When the reaction SiF3(OCH2CF3)(g) + e⁻ → SiF3⁺(g) + OCH2CF3(g) + 2e⁻ is calculated with PBE0-D3(BJ)//ωB97X-D3(BJ) (remark: not checked against measurements), the thermochemical threshold energy at 0 K is 14.32 eV.
When an O atom (bonded to 3 In and 1 Ga; 3.05 Å from the defect) at an O vacancy holding one H (charge -1; as H on metal; the missing O was bonded to 1 In, 1 Ga and 2 Zn; nearest metals In at 1.8 Å, Zn at 2.0 Å, Zn at 2.3 Å, Ga at 2.7 Å and Ga at 3.5 Å) in amorphous In-Ga-Zn oxide (In:Ga:Zn = 2:1:1) is calculated with HSE06 on r²SCAN geometries (remark: such values missed their lab check; a learned potential made the glass; it may ionize in a larger cell; metals trap two of the electrons, and in HSE06 such forms are almost never as stable as charge +1), the quadrupole coupling C_Q of ¹⁷O is -3.02 MHz.
When the gas-phase reaction Al(CH3CH(CH3)O)I2 → Al(CH3)I2 + CH3CHO is calculated with PBE0-D3(BJ), the magnitude of the transition state's imaginary frequency is 302 cm-1, the C-C distance in the transition state (breaking bond) is 2.255 Å, the Al-O distance in the transition state (breaking bond) is 1.818 Å and the Al-C distance in the transition state (forming bond) is 2.06 Å.
We ran PBE0-D3(BJ)//ωB97X-D3(BJ) on the gas-phase dissociative ionization e⁻ + Zr(iPr)Cl3 → Zr(iPr)Cl2⁺ + Cl + 2 e⁻ (remark: not checked against measurements) and found that its thermochemical threshold energy at 0 K is 11.52 eV.
We ran PBEsol on rescaled r²SCAN geometries on a suspended (110)-oriented film, 0.91 nm in thickness, of tungsten disilicide (I4/mmm) (4-layer slab) and found that its density of states at the Fermi level is 0.482 states/(eV atom).
When the carbon-carbon pair (C_O–C_O) in monoclinic hafnium oxide (charge +1, spin 1/2, on the O site with 3 Hf at a mean 2.08 Å and the O site with 3 Hf at a mean 2.08 Å, about C1 symmetry, nucleus: Hf with 6 O at 2.04 to 2.25 Å and 1 C at 2.33 Å, 3.25 Å from the atom with the most spin) is calculated with r²SCAN on HSE06 geometries (remark: hardly checked against measurements for such a metal; the orbital term is left out, and may be large; the isotropic part lacks core polarization), the isotropic ¹⁷⁷Hf hyperfine coupling a is 51.0 MHz and the axial ¹⁷⁷Hf hyperfine coupling b (A∥ = a + 2b) is 4.10 MHz.
When a Ga atom (bonded to 4 O at 1.82 to 1.85 Å) in amorphous 1:3:2 indium-gallium-zinc oxide (pristine structure from quench run 3) is calculated with r²SCAN with semicore states (remark: such values missed their lab check; a learned potential made the glass), the quadrupole coupling C_Q of ⁷¹Ga is 11.8 MHz.
We ran HSE on substitutional indium in diamond (carbon) (defect charge +1, spin magnetic moment 2 μB) (remark: rough, as its spin state depends on the k-points) and found that its distance from In to C (the nearest C) is 1.86 Å, its stretching force constant between In and C (the nearest C) is 33.5 eV/Å², its distance from In to C (the 2nd to 4th nearest C) is 1.91 Å and its stretching force constant between In and C (the 2nd to 4th nearest C) is 23.8 eV/Å².
When one impact of a neutral 4 eV Xe atom on Pt(111) without adsorbates (incidence angle 45° from the surface normal, impact parameters 1.17 and 1.94 Å to two top-layer Pt atoms, slab at 0 K, depth measured from the topmost host atom, positive inward) is calculated with r²SCAN molecular dynamics (remark: one trajectory, not a mean), the kinetic energy of the projectile (at 149.3 fs) is 1.71 eV, the kinetic energy of the projectile (at 179.3 fs) is 1.87 eV, the kinetic energy of the projectile (at 215.3 fs) is 2.24 eV, the kinetic energy of the projectile (at 251.3 fs) is 2.39 eV, the kinetic energy of the projectile (at 323.3 fs) is 2.38 eV and the kinetic energy of the projectile (at 359.3 fs) is 2.34 eV.
When Si-terminated C54 TiSi2(011) with a flat, clean surface (cut with its top layer 0.96 Å above the next (Ti) layer, primitive surface cell, with a the shortest axis and c the longest) is calculated with r²SCAN + Boltzmann transport (remark: this method missed its lab check on pure metals), the diffuseness 1 - p of electron scattering (share of drift momentum lost, 0 if specular) is 0.345, the added resistivity times thickness per surface of a thick film (averaged over current directions) is 8.36 μΩ cm nm, the added resistivity times thickness per surface of a thick film (current along [100]) is 5.35 μΩ cm nm, the added resistivity times thickness per surface of a thick film (current along [01-1]) is 11.36 μΩ cm nm, the diffuseness 1 - p of electron scattering (share of drift momentum lost, 0 if specular) (before relaxation) is 0.307 and the added resistivity times thickness per surface of a thick film (if it were fully diffuse) is 24.20 μΩ cm nm.
We ran ωB97X-D3(BJ) on gaseous SnClBr3⁻ (doublet, anion of: tribromochlorotin) and found that its lowest Hirshfeld spin population on one Br atom is 0.11 and its highest Hirshfeld spin population on one Br atom is 0.25.
When the reaction of adsorbed TiBr4 with adsorbed AlH3 to give adsorbed AlH3Br and adsorbed TiBr3 on Al-terminated γ-TiAl(110) is calculated with harmonic transition-state theory on optB88-vdW//rev-vdW-DF2 (remark: the same calculation in rev-vdW-DF2 missed its lab check on barriers; a lower path, on which other bonds change too, may exist), the log10 of the forward rate constant in s⁻¹ (200 °C, per site at unit coverages) is 2.9, the log10 of the forward rate constant in s⁻¹ (300 °C, per site at unit coverages) is 4.7 and the log10 of the forward rate constant in s⁻¹ (400 °C, per site at unit coverages) is 6.0.
When an O atom (bonded to 2 In and 1 Ga; 3.27 Å from the defect) at an O vacancy holding one H (charge -1; as H on metal; the missing O was bonded to 2 Ga and 1 Zn; nearest metals Ga at 1.6 Å, Zn at 1.6 Å, Ga at 1.9 Å, Zn at 3.6 Å and Ga at 3.8 Å) in a-InGaZnO4 is calculated with r²SCAN (remark: such values missed their lab check; a learned potential made the glass; metals trap two of the electrons, and in HSE06 such forms are almost never as stable as charge +1; includes a lasting rearrangement of the glass), the quadrupole coupling C_Q of ¹⁷O is 4.47 MHz and the field-gradient asymmetry η is 0.30.
When the reaction Si-Si + H2O → Si-OH + H-Si of one molecule with one Si-Si bond in non-crystalline SiOₓ of composition x = 1.75 (Si40O70 cell) (at one 2.35 Å bond picked for a low product and as typical, with the attacked Si bonded to 3 O and 1 Si, and the leaving Si to 3 O and 1 Si at angles of 102°, 103° and 132° to the bond) is calculated with PBE0-D3(BJ) on r²SCAN+rVV10 geometries (remark: the same calculation in r2SCAN+rVV10 missed its lab check on reaction energies; the glass is a bond-switching model), the reaction energy (from the free gas and the empty glass, negative if favourable) is -0.59 eV.
We ran scalar-relativistic r²SCAN on an isolated neutral Cl–I atom pair (lowest state found, head-on (180° c.m. scattering), c.m. energies) (remark: not checked against measurements) and found that its distance of closest approach (at 1000 eV) is 0.592 Å and its distance of closest approach (at 3000 eV) is 0.3979 Å.
We ran rev-vdW-DF2//r²SCAN+rVV10 on the removal of one surface atom as GeCl4(g) on initially bare Ge(100), with buckled dimers (p(2×2)), after adsorbing 6.3 HCl per nm² (1.28 nm² cell) (remark: not checked against measurements; a rebuilt layer, which a real surface needn't reach; an upper bound) and found that its removal energy (at the easiest site found, with any ligands taken from the surface) is 2.08 eV.